At the r²SCAN level, C interstitial at the Σ3 (111)[1$\bar{1}$0] symmetric tilt grain boundary in CsCl-type RhAl (minimum-energy interstitial configuration, one solute per 0.61 nm²) (remark: not checked against measurements) shows a segregation energy from an interstitial site in bulk RhAl (negative if bound) of -2.16 eV.